{"compound": "Pt₃Si₂Y₃", "space_group": "Pnma", "method": "r2SCAN", "Y 4d projected DOS at the Fermi level (states/eV per Y atom)": 0.53, "Pt 5d projected DOS at the Fermi level (states/eV per Pt atom)": 0.19, "Si 3p projected DOS at the Fermi level (states/eV per Si atom)": 0.33}
{"compound": "Ge₃La₅Se", "space_group": "P6₃/mcm", "method": "r2SCAN", "La 5d projected DOS at the Fermi level (states/eV per La atom)": 0.83, "La 4f projected DOS at the Fermi level (states/eV per La atom)": 0.064, "Ge 4s projected DOS at the Fermi level (states/eV per Ge atom)": 0.008, "Ge 4p projected DOS at the Fermi level (states/eV per Ge atom)": 0.11, "Se 4p projected DOS at the Fermi level (states/eV per Se atom)": 0.036}
{"compound": "CoNiP", "space_group": "F4̄3m", "method": "r2SCAN", "Co 3d projected DOS at the Fermi level (states/eV per Co atom)": 0.52, "Ni 3d projected DOS at the Fermi level (states/eV per Ni atom)": 0.35, "P 3p projected DOS at the Fermi level (states/eV per P atom)": 0.23}
{"compound": "Ca2Au7Sn2", "space_group": "C2/m", "method": "r2SCAN", "Ca 3d projected DOS at the Fermi level (states/eV per Ca atom)": 0.40, "Au 5d projected DOS at the Fermi level (states/eV per Au atom)": 0.088, "Sn 5s projected DOS at the Fermi level (states/eV per Sn atom)": 0.062, "Sn 5p projected DOS at the Fermi level (states/eV per Sn atom)": 0.63}
{"compound": "AgBr₆CrK", "space_group": "P312", "method": "r²SCAN+U+rVV10", "Ag 4d projected DOS at the Fermi level (states/eV per Ag atom)": 1.86, "Cr 3d projected DOS at the Fermi level (states/eV per Cr atom)": 0.12, "Br 4p projected DOS at the Fermi level (states/eV per Br atom)": 0.87}
{"compound": "Fe5Ga2B2", "space_group": "Cmce", "method": "r2SCAN", "Fe 3d projected DOS at the Fermi level (states/eV per Fe atom)": 0.55, "Ga 4s projected DOS at the Fermi level (states/eV per Ga atom)": 0.032, "Ga 4p projected DOS at the Fermi level (states/eV per Ga atom)": 0.18, "B 2p projected DOS at the Fermi level (states/eV per B atom)": 0.17}
{"compound": "Mg2MnTi2S6", "space_group": "C2/m", "method": "r2SCAN", "Mn 3d projected DOS at the Fermi level (states/eV per Mn atom)": 0.12, "Ti 3d projected DOS at the Fermi level (states/eV per Ti atom)": 1.13, "S 3p projected DOS at the Fermi level (states/eV per S atom)": 0.053}
{"compound": "CrFe₃Ti₄", "space_group": "P4/mmm", "method": "r2SCAN", "Ti 3d projected DOS at the Fermi level (states/eV per Ti atom)": 0.41, "Cr 3d projected DOS at the Fermi level (states/eV per Cr atom)": 0.88, "Fe 3d projected DOS at the Fermi level (states/eV per Fe atom)": 0.24}
{"compound": "In₂Pt₂Sr", "space_group": "I4/mmm", "method": "r2SCAN", "Sr 4d projected DOS at the Fermi level (states/eV per Sr atom)": 0.41, "Pt 5d projected DOS at the Fermi level (states/eV per Pt atom)": 0.32, "In 5s projected DOS at the Fermi level (states/eV per In atom)": 0.088, "In 5p projected DOS at the Fermi level (states/eV per In atom)": 0.48}
{"compound": "Zr2Ir5Si3", "space_group": "Cmc21", "method": "r2SCAN", "Zr 4d projected DOS at the Fermi level (states/eV per Zr atom)": 0.44, "Ir 5d projected DOS at the Fermi level (states/eV per Ir atom)": 0.41, "Si 3p projected DOS at the Fermi level (states/eV per Si atom)": 0.11}
{"compound": "AgGaScZn", "space_group": "F4̄3m", "method": "r2SCAN", "Sc 3d projected DOS at the Fermi level (states/eV per Sc atom)": 0.75, "Ag 4d projected DOS at the Fermi level (states/eV per Ag atom)": 0.080, "Zn 3d projected DOS at the Fermi level (states/eV per Zn atom)": 0.009, "Ga 4s projected DOS at the Fermi level (states/eV per Ga atom)": 0.018, "Ga 4p projected DOS at the Fermi level (states/eV per Ga atom)": 0.30}
{"compound": "B₆Ni₂₀Ti₃", "space_group": "Fm3̄m", "method": "r2SCAN", "Ti 3d projected DOS at the Fermi level (states/eV per Ti atom)": 1.02, "Ni 3d projected DOS at the Fermi level (states/eV per Ni atom)": 0.68, "B 2p projected DOS at the Fermi level (states/eV per B atom)": 0.31}
{"compound": "Au₃Ga₂Rb", "space_group": "Pnma", "method": "r2SCAN", "Au 5d projected DOS at the Fermi level (states/eV per Au atom)": 0.070, "Ga 4s projected DOS at the Fermi level (states/eV per Ga atom)": 0.058, "Ga 4p projected DOS at the Fermi level (states/eV per Ga atom)": 0.50}
{"compound": "Cu₃O₆Pt", "space_group": "P1", "method": "r²SCAN+U", "Cu 3d projected DOS at the Fermi level (states/eV per Cu atom)": 0.11, "Pt 5d projected DOS at the Fermi level (states/eV per Pt atom)": 0.25, "O 2p projected DOS at the Fermi level (states/eV per O atom)": 0.14}
{"compound": "AuBr₇Rb₄", "space_group": "C2/m", "method": "r²SCAN+rVV10", "Au 5d projected DOS at the Fermi level (states/eV per Au atom)": 0.23, "Br 4p projected DOS at the Fermi level (states/eV per Br atom)": 0.070}
{"compound": "Au₅Ba₂Ga₃", "space_group": "Ibam", "method": "r2SCAN", "Ba 5d projected DOS at the Fermi level (states/eV per Ba atom)": 0.62, "Au 5d projected DOS at the Fermi level (states/eV per Au atom)": 0.095, "Ga 4s projected DOS at the Fermi level (states/eV per Ga atom)": 0.071, "Ga 4p projected DOS at the Fermi level (states/eV per Ga atom)": 0.77}
{"compound": "YZrFe2Ge2C", "space_group": "Cm", "method": "r2SCAN", "Y 4d projected DOS at the Fermi level (states/eV per Y atom)": 0.39, "Zr 4d projected DOS at the Fermi level (states/eV per Zr atom)": 0.59, "Fe 3d projected DOS at the Fermi level (states/eV per Fe atom)": 0.44, "Ge 4s projected DOS at the Fermi level (states/eV per Ge atom)": 0.008, "Ge 4p projected DOS at the Fermi level (states/eV per Ge atom)": 0.12, "C 2p projected DOS at the Fermi level (states/eV per C atom)": 0.11}
{"compound": "Au₄Ge₄La₃", "space_group": "C2/m", "method": "r2SCAN", "La 5d projected DOS at the Fermi level (states/eV per La atom)": 0.57, "La 4f projected DOS at the Fermi level (states/eV per La atom)": 0.066, "Au 5d projected DOS at the Fermi level (states/eV per Au atom)": 0.084, "Ge 4s projected DOS at the Fermi level (states/eV per Ge atom)": 0.016, "Ge 4p projected DOS at the Fermi level (states/eV per Ge atom)": 0.24}
{"compound": "Mo₂RhTi₈", "space_group": "C2/m", "method": "r2SCAN", "Ti 3d projected DOS at the Fermi level (states/eV per Ti atom)": 0.98, "Mo 4d projected DOS at the Fermi level (states/eV per Mo atom)": 0.53, "Rh 4d projected DOS at the Fermi level (states/eV per Rh atom)": 0.17}
{"compound": "Ge₃Ir₄La₂Ti", "space_group": "P4̄m2", "method": "r2SCAN", "La 5d projected DOS at the Fermi level (states/eV per La atom)": 0.59, "La 4f projected DOS at the Fermi level (states/eV per La atom)": 0.086, "Ti 3d projected DOS at the Fermi level (states/eV per Ti atom)": 1.03, "Ir 5d projected DOS at the Fermi level (states/eV per Ir atom)": 0.29, "Ge 4s projected DOS at the Fermi level (states/eV per Ge atom)": 0.031, "Ge 4p projected DOS at the Fermi level (states/eV per Ge atom)": 0.31}
{"compound": "BaPRuZn", "space_group": "P4/nmm", "method": "r2SCAN", "Ba 5d projected DOS at the Fermi level (states/eV per Ba atom)": 0.63, "Ru 4d projected DOS at the Fermi level (states/eV per Ru atom)": 0.48, "Zn 3d projected DOS at the Fermi level (states/eV per Zn atom)": 0.005, "P 3p projected DOS at the Fermi level (states/eV per P atom)": 0.15}
{"compound": "YZn4", "space_group": "I4/mmm", "method": "r2SCAN", "Y 4d projected DOS at the Fermi level (states/eV per Y atom)": 1.27, "Zn 3d projected DOS at the Fermi level (states/eV per Zn atom)": 0.010}
{"compound": "AlGaNbZn", "space_group": "I4̄m2", "method": "r2SCAN", "Nb 4d projected DOS at the Fermi level (states/eV per Nb atom)": 0.89, "Zn 3d projected DOS at the Fermi level (states/eV per Zn atom)": 0.018, "Ga 4s projected DOS at the Fermi level (states/eV per Ga atom)": 0.014, "Ga 4p projected DOS at the Fermi level (states/eV per Ga atom)": 0.055, "Al 3p projected DOS at the Fermi level (states/eV per Al atom)": 0.27}
{"compound": "MgRh₄Si₆", "space_group": "I4̄2m", "method": "r2SCAN", "Rh 4d projected DOS at the Fermi level (states/eV per Rh atom)": 0.093, "Si 3p projected DOS at the Fermi level (states/eV per Si atom)": 0.10}